r2SCAN+U gives CaLaFe2O6 (space group P21/m) a Ca 3d PDOS at EF (states/eV/Ca atom) of 0.002, a La 5d PDOS at EF (states/eV/La atom) of 0.004, a La 4f PDOS at EF (states/eV/La atom) of 0.002, a Fe 3d PDOS at EF (states/eV/Fe atom) of 0.060 and an O 2p PDOS at EF (states/eV/O atom) of 0.064.
r2SCAN+rVV10 gives rhombohedral Sb2Te3 (space group R-3m) an electron effective mass in the ab plane of 0.12 m_0 and an electron effective mass me* along the c direction of 0.34 m_0.
r2SCAN+rVV10 predicts that Sc5SnTe5 (space group #12) has an absorptive part of the interband relative permittivity at 0.5 eV of 5.6, an absorptive part of the interband relative permittivity at 0.75 eV of 5.4, an absorptive part of the interband relative permittivity at 1 eV of 6.9, an absorptive part of the interband relative permittivity at 1.25 eV of 10, an absorptive part of the interband relative permittivity at 1.5 eV of 10 and an absorptive part of the interband relative permittivity at 2 eV of 10.
r2SCAN shifted to the HSE06 gap predicts that Hf2ON2 (space group #1) has a n(589 nm) at 30° from the a axis of 2.55, a refractive index at 24° from [001] at a wavelength of 589 nm of 2.57 and a refractive index at 589 nm for light polarized at 29° to b of 2.59.
r2SCAN meta-GGA predicts that CrRu3Ir12 (space group #123) has a ⟨V_Bader⟩(Cr) of 8.8 Å^3, a ⟨V_Bader⟩(Ru) of 12.5 Å^3 and a ⟨V_Bader⟩(Ir) of 14.8 Å^3.
r2SCAN+U gives MnFe3Cr2(PO4)6 (space group #1) an electric field gradient Vzz at Mn of -9.81 ×10²¹ V/m², a quadrupole asymmetry parameter for manganese of 0.18, a Mn NQCC (absolute value) of 78.3 MHz and a highest zero-field quadrupole resonance frequency of the Mn nuclei of 23.3 MHz.
r2SCAN meta-GGA predicts that the 193Ir Mössbauer effect in YIr2AlB (space group #63) has an isomer shift (IS) at the Ir site relative to Ir metal of 0.80 mm/s.
r2SCAN meta-GGA gives Sc3NiIn (space group #194) a shortest Ni–Ni distance of 2.48 Å, a first-neighbor distance r(Sc–Ni) of 2.53 Å and a first-neighbor distance r(Sc–In) of 3.10 Å.
r2SCAN meta-GGA predicts that Fr3IO5 (space group Cmcm) has an enthalpy of formation of -1.18 eV atom⁻¹.
r2SCAN meta-GGA gives PdSn(BO3)2 (space group #2) an electron DOS effective mass of 4.2 m_0, an effective density of states at the conduction band edge at 300 K of 2.2e+20 cm⁻³, a splitting between the lowest and second-lowest conduction bands of 2.30 eV, a hole eff. mass of 9.7 m_0, a valence band DOS mass of 14 m_0 and an effective valence band density of states (300 K) of 1.3e+21 cm⁻³.
r2SCAN meta-GGA gives SrAu2ZnGa (space group I-4m2) a shear modulus G of 16.3 GPa, a Young modulus of 45.7 GPa, a ν of 0.40, a calculated density of 9.50 g/cm^3, a hydrostatic bulk modulus of 73.7 GPa and a universal elastic anisotropy (AU) of 0.88.
r2SCAN meta-GGA predicts that TiV5Mn6 (space group #65) has a first-neighbor distance r(V–Mn) of 2.55 Å and a first-neighbor distance r(Ti–Mn) of 2.59 Å.
r2SCAN meta-GGA gives Sr2RhAg (space group #38) a wavelength at the reflectance minimum of 430 nm and a dip reflectance of 46 %.
r2SCAN meta-GGA gives Ti4Ni2As3 (space group #38) a mean atomic volume of 14.4 Å³ per atom.
r2SCAN meta-GGA gives Mg2Pd5InSi2 (space group P4/mbm) an absorptive part of the interband relative permittivity at 0.5 eV of 88, an absorptive part of the interband relative permittivity at 0.75 eV of 55, an absorptive part of the interband relative permittivity at 1 eV of 40, an absorptive part of the interband relative permittivity at 1.25 eV of 26, an absorptive part of the interband relative permittivity at 1.5 eV of 14 and an absorptive part of the interband relative permittivity at 2 eV of 12.
r2SCAN meta-GGA predicts that Dy2Rh3Ge5 (space group #72) has an absorptive part of the interband relative permittivity at 3 eV of 14 and an absorptive part of the interband relative permittivity at 5 eV of 9.8.
r2SCAN+rVV10 gives RaVSeS2 (space group Amm2) an average Ra Bader charge of 1.56 e, an average V Bader charge of 1.54 e, an average Se Bader charge of -0.98 e and an average S Bader charge of -1.06 e.
r2SCAN+U gives Eu3FeO6 (space group #36) an effective valence band density of states (300 K) of 9.2e+19 cm⁻³, a separation of the two highest valence bands in the VBM spin channel of 0.07 eV and an energy separation between the spin-up and spin-down valence-band maxima of 0.60 eV.
r2SCAN meta-GGA predicts that half-Heusler MnPdSb (space group #216) has a first-neighbor distance r(Mn–Pd) of 2.69 Å and a first-neighbor distance r(Pd–Sb) of 2.69 Å.
r2SCAN meta-GGA predicts that sodium yttrium oxide (space group #15) has an elastic stiffness constant C44 of 70.7 GPa, an elastic stiffness constant C55 of 69.6 GPa, an elastic stiffness constant C66 of 75.5 GPa, an elastic stiffness constant C15 of -7.5 GPa, an elastic stiffness constant C25 of -3.0 GPa and an elastic stiffness constant C35 of -22.1 GPa.
r2SCAN+rVV10 shifted to the HSE06 gap predicts that C18H30O2 (space group #2) has a direct absorption onset at α = 1 μm⁻¹ of 4.52 eV, a computed excess of the optical onset over the energy gap of 0.13 eV, a direct absorption onset at α = 10 μm⁻¹ of 4.57 eV, an optical absorption coefficient for vertical transitions at a wavelength of 589 nm of 0.00 per μm and an ideal solar cell efficiency for a 0.5 μm thick absorber with direct absorption only of 0.0 %.
r2SCAN meta-GGA predicts that Ca8PdAu2 (space group #12) has an average Ca Bader charge of 1.15 e, an average Pd Bader charge of -3.14 e and an average Au Bader charge of -3.02 e.
r2SCAN meta-GGA predicts that CaNi2Si2 (space group #129) has a Ca 3d PDOS at EF (states/eV/Ca atom) of 0.37, a Ni 3d PDOS at EF (states/eV/Ni atom) of 0.51 and a Si 3p PDOS at EF (states/eV/Si atom) of 0.39.
r2SCAN+rVV10 gives Ba3Sr3Sb2P4 (space group #189) a computed smallest valence-to-conduction band separation at the same k-point of 0.90 eV and a computed band gap including spin-orbit coupling of 0.49 eV.